DFT results

| crystal | space group | system | method | remark | result | measured |
|---|---|---|---|---|---|---|
| Cs$_2$PbZn$_2$S$_4$ | C2/m | - | r2SCAN | - | mean high-frequency relative permittivity 5.109; orientationally averaged refractive index in the long-wavelength limit 2.260 | - |
| TePBr | P3m1 | - | HSE06+D3(BJ) | - | electron effective mass m* 0.28 mₑ | - |
| LaAuSO2 | P21 | -3.6% biaxial strain in the (001) plane | r2SCAN | - | calculated VBM–CBM gap 1.33 eV | - |
| Ga2Al2P3Sb | P3m1 | - | PET-OMAD-S (machine-learned potential) | - | ΔH$_f$ -0.35 eV atom⁻¹ | - |
| K$_2$SnWO$_6$ | Fm-3m | - | WC | doubtful | hole conductivity effective mass (directional harmonic mean) 1.426 mₑ | - |
| Hg$_2$SiSeS$_3$ | P1 | - | r2SCAN | - | lowest optical phonon frequency at Γ (imaginary shown as negative) 34.32 1/cm | - |
| rock-salt cesium bromide | Fm-3m | - | r2SCAN | - | polycrystalline Poisson's ratio ν (Hill average) 0.307; polycrystalline P-wave velocity 2.319 km s⁻¹; isotropic aggregate V$_S$ 1.224 km s⁻¹; θ$_D$^el 111.3 K | CsBr (CsCl structure, Pm-3m): longitudinal speed of sound 2.464 km/s (polycrystal, derived from elastic constants and density, VRH average); CsBr (CsCl type, Pm-3m): transverse speed of sound 1.408 km/s (single crystal, 298 K, Hill average of single-crystal constants, ultrasonic pulse); CsBr (Pm-3m): Poisson's ratio 0.27, Debye temperature 125 K |
| Ag$_2$ZnSnS$_3$Te | Cm | - | r2SCAN | doubtful | hole conductivity effective mass (directional harmonic mean) 0.260 mₑ | - |
| CdZn$_4$S$_3$Te$_2$ | R3m | - | HSE12s | - | lowest optical phonon frequency at Γ (imaginary shown as negative) 30.05 1/cm | - |
| NbAl | Cmmm | - | PBEsol | - | isotropic aggregate V$_S$ 3.503 km s⁻¹; θ$_D$^el 458.2 K | - |
| Sn$_6$S$_2$SeTe$_3$ | C2/m | - | r2SCAN | - | calculated VBM–CBM gap 0.00 eV | - |
| CaBi$_2$O$_6$ | P-31m | - | r2SCAN | - | volume 14.7 Å^3/atom | - |
| Mg2CdZnSe4 | R3m | - | PBEsol+D3(BJ) | - | calculated VBM–CBM gap 1.29 eV | - |
| ZrHfCN | I-4m2 | - | r2SCAN | - | basal-plane ρ$_e$-ph at 300 K 11.20 μΩ cm; 300 K lattice-scattering resistivity along c 17.94 μΩ cm; total EPC strength λ 0.423; electron MFP at 300 K 9.905 nm | - |
| TaNb$_2$Cr$_2$Mo | Cmmm | under biaxial strain of +2.4% in the (010) plane | HSE12 | - | calculated VBM–CBM gap 0.00 eV | - |
| CaLa2SiN | P4/mmm | - | r2SCAN | - | lowest optical phonon frequency at Γ (imaginary shown as negative) 70.71 1/cm | - |